Calculations on YNpSb2 [P4/mmm] with PBEsol yield an E<sub>f</sub> of -0.57 eV/atom. With PBEsol, we obtain for PbRu<sub>2</sub>O<sub>6</sub> [No. 162] an E<sub>f</sub> of -1.06 eV/atom. Calculations on Sr2CoTcO6 [I4/m] with HSE06 (remark: not the ground state; doubtful: it includes the strain energy of another functional's geometry) yield an E<sub>f</sub> of -2.11 eV/atom. With SOGGA, we obtain for Sr<sub>2</sub>Ag<sub>3</sub>In<sub>6</sub> [No. 189] (remark: doubtful: it includes the strain energy of another functional's geometry) an E<sub>f</sub> of -0.26 eV/atom.